PBEsol on r²SCAN+rVV10 geometries run on KNbO3 with the perovskite structure, (111) film at +2% biaxial strain, monoclinic Cm, pseudocubic axes named in order a ≤ b ≤ c (remark: not checked against measurements) finished: mean K Born charge Z* parallel to a = 1.17 e, average K Born charge Z* parallel to b = 1.17 e, Born effective charge along c averaged over all K ions = 1.17 e, mean Nb Born charge Z* parallel to a = 7.53 e, average Nb Born charge Z* parallel to b = 7.48 e, Born effective charge along c averaged over all Nb ions = 7.48 e